First-principles data

the reaction MoO2F2* → MoOF2* + O* on Mo(110) precovered with 10.7 Si per nm² (1.12 nm² cell) was studied in harmonic transition-state theory on rev-vdW-DF2 (remark: this method missed its lab check on clean surfaces' barriers; the surface itself rearranges; an adsorbed state may be short-lived; the barrier may be too high, as the path starts above the reactants' lowest state; may be too fast, as any rise to the separated fragments isn't counted), where its log10 of the forward rate constant in s⁻¹ at 200 °C equals 1.3, its log10 of the forward rate constant in s⁻¹ at 300 °C equals 3.4 and its log10 of the forward rate constant in s⁻¹ at 400 °C equals 4.8.
Within RPBE on rescaled r2SCAN geometries, decohesion at a (111) layer of interstitial hydrogen atoms in CoSi₂ (Fm3̄m) (CaF2-type structure, H areal density 2.05 nm⁻² or 1 per 4 in-plane primitive cells, neutral supercell, cut between layers spaced 1.53 Å, Si outermost on both faces) (remark: not checked against measurements; the guest affects this cut only indirectly) is found to have a change in rigid work of separation per H atom relative to the pure crystal of -0.12 eV, a σ_max of the rigid traction–separation curve (estimated at the r²SCAN peak position) of 25.2 GPa and a relative change in peak traction compared with the pure crystal, estimated at the r2SCAN peak opening of 0.0 %.
Within r2SCAN with semicore states, an In atom (bonded to 7 O at 2.10 to 2.53 Å) in amorphous In-Zn-O with In:Zn = 5:1 (defect-free, melt-quenched sample 6) (remark: such values missed their lab check, which had only other elements; a learned potential made the glass) is found to have a ¹¹⁵In quadrupolar coupling constant C_Q of -293 MHz.
A suspended (100)-oriented film, 0.45 nm in thickness, of HfN (Fm3̄m) (2-layer slab at 300 K, current in the [001] direction) was studied in RPBE on rescaled r2SCAN geometries (remark: not checked against measurements), where its ballistic electrical conductance per unit width with a rigid -0.2 eV shift of the Fermi level equals 6.60 G₀/nm, its ballistic electrical conductance per unit width with a rigid -0.1 eV shift of the Fermi level equals 7.03 G₀/nm, its ballistic electrical conductance per unit width with a rigid +0.1 eV shift of the Fermi level equals 6.93 G₀/nm and its ballistic electrical conductance per unit width with a rigid +0.2 eV shift of the Fermi level equals 6.99 G₀/nm.
A free-standing 1.68 nm thick (100) film of PdSi (Pnma) (24 atomic layers, both faces Si-terminated and cut 0.97 Å above the next Pd layer, 300 K, current along [010]) was studied in RPBE on rescaled r2SCAN geometries (remark: not checked against measurements), where its width-normalized ballistic conductance equals 8.79 G₀/nm, its Sharvin conductance per unit area equals 0.402 ×10¹⁵ S/m², its ballistic conductance per unit area normalised by its bulk value equals 0.827 and its σ/σ_bulk in the constant relaxation time approximation with τ = τ_bulk equals 0.542.
Within r2SCAN+rVV10, the reaction 2 N(surface) + 3 H2O(g) → 3 O(surface) + 2 NH3(g) on initially bare GaN(10-10), after replacing 2 N by 3 O at 2.0 places per nm² (periodic surface cell, 0.99 nm² in area) (remark: not checked against measurements) is found to have a mean reaction energy between zero coverage and this coverage of -3.26 eV and an interval-averaged reaction energy (coverage from 1.0/nm² to the current coverage) of -3.36 eV.
A C atom (bonded to H and 2 C; C-C 1.38 to 1.43 Å; one of 4 alike) of adsorbed MgCp2 (with a ligand detached from its metal) on amorphous Al₂O₃ with a surface OH density of 7.2 nm⁻² (at a coverage of 0.90/nm²) was studied in r2SCAN on r2SCAN+rVV10 geometries (remark: one small patch, and a learned potential made the glass; the surface is metastable, as it has a lower form; partly dissociated, with a bond stretched by over 18%; a bond of the surface opens), where its ground-state Bader charge of C equals -0.11 e, its atoms-in-molecules (AIM) charge on C with the core vacancy present and its charge counted equals -1.25 e, its gain in QTAIM electron population of the adsorbate due to the core hole (exaggerates the charge transfer) equals 0.13 and its initial-state C 1s CLS range over like atoms (max − min) equals 0.20 eV.
Within r2SCAN meta-GGA, fluorine at an interstitial site (Fᵢ) in VC (Fm3̄m) (F_C plus the kicked-out C atom, p_HF = p_H₂ = 1 bar, competing compounds not considered) (remark: not checked against measurements; run without spin, though r2SCAN would give the crystal moments) is found to have a log₁₀ ceq (dissolved F atoms per host atom, T = 100 °C) of -39.7, a log₁₀ ceq (dissolved F atoms per host atom, T = 400 °C) of -23.7 and a log₁₀ ceq (dissolved F atoms per host atom, T = 800 °C) of -16.2.
Within r2SCAN meta-GGA, an ordered alloy with In substituting for 1 of 16 Ge atoms in Ge (Fd3̄m) (cell formula Ge₁₅In, SG F4̄3m, charge 0, shear plane (111), shear direction [112̄], other σij = 0) is found to have a deformation energy (21% strain in shear) of 92.6 meV per atom, a deformation energy (24.5% strain in shear) of 121.1 meV per atom, a deformation energy (25.9% strain in shear) of 132.7 meV per atom, a deformation energy (28% strain in shear) of 150.2 meV per atom, a deformation energy (31.5% strain in shear) of 179.1 meV per atom and a deformation energy (35% strain in shear) of 207.7 meV per atom.
Within r2SCAN+rVV10, a slab model of the monoclinic Hf₀.₅Zr₀.₅O₂ (1̄11) surface (P21/c, free-standing, 6 cation layers) (Hf and Zr in alternate planes, with 2 H2O taken up on each face, doped with 1 Ti for Hf per 44 Å² cell, dopants in the outermost cation layer at the face with the higher vacuum level before doping) (remark: this method missed its lab check) is found to have an energy of Ti segregation from the film's central layers (negative if exothermic) of -0.181 eV per Ti.
A copper–gallium defect pair (Cu_Zn–Ga_Zn) in ZnO (charge 0, atom: O with 1 Ga at 1.83 Å, 2 Zn at 1.97 Å and 1 Cu at 2.38 Å, 1.8 Å from the defect) was studied in r2SCAN meta-GGA, where its ground-state Bader charge of O equals -1.27 e and its Bader charge difference Δq of O (defective minus pristine crystal) equals 0.00 e.
the vapor-phase conversion of InF₃ to In(N(CH₃)₂)F₂ by protonolysis with HN(CH₃)₂ (byproduct HF) was studied in PBE0-D3(BJ)//ωB97X-D3(BJ), where its enthalpy of reaction at 298 K equals 25.1 kJ/mol.
Within r2SCAN+rVV10//rev-vdW-DF2, the reaction Sc(CH3NCH2)(N(CH3)2)2* → Sc(N(CH3)2)2* + CH3NCH2* on Sc/Si-terminated ScSi(010) (axes c < a < b) (remark: the same calculation in rev-vdW-DF2 missed its lab check; further bonds break past the saddle) is found to have a forward barrier Ea,fwd, referenced to the adsorbed reactant of 1.94 eV.
The reaction AsH2C(CH3)3(g) + CH3* → AsHC(CH3)3* + CH4(g) (exchange with a surface group; the molecule's H atom bonds to the surface group's C atom, and the rest of the molecule stays on the surface) at a surface Al atom on otherwise unpassivated AlSb(110) surface (H bonded to a neighbouring Sb, A = 1.61 nm² per cell) was studied in RPBE//r2SCAN+rVV10 (remark: not checked against measurements), where its adsorption energy of the reactant before it reacts (negative values mean binding) equals -0.32 eV, its net reaction energy including product desorption, from separated reactants to separated products equals -0.48 eV, its reaction energy ΔE, separated reactants → adsorbed products (before desorption) equals -0.34 eV and its E_des of the gaseous product equals -0.14 eV.
A Zn atom (bonded to 4 O; 2.47 Å from the defect) at interstitial H (charge +1; as a hydroxyl; nearest metals Zn at 2.4 Å, Zn at 2.5 Å, Zn at 2.5 Å, In at 2.6 Å and In at 2.7 Å) in amorphous In-Ga-Zn oxide (In:Ga:Zn = 5:1:3) was studied in HSE06 on r2SCAN geometries (remark: such values missed their lab check; a learned potential made the glass; the structure isn't a minimum in HSE06; includes a lasting rearrangement of the glass), where its zinc-67 quadrupolar coupling C_Q equals 25.3 MHz.
Si on B's site next to a vacancy of N in BN (F-43m) (charge -1, spin 1/2, about C1 symmetry, nucleus: B with 3 N at 1.54 to 1.56 Å and 1 Si at 2.14 Å, with the most spin) was studied in r2SCAN on HSE06 geometries (remark: in a test radical the isotropic part was over 25% off the all-electron value), where its isotropic ¹¹B hyperfine coupling constant equals 212 MHz and its b(¹¹B) (A∥ = a + 2b) equals 29.6 MHz.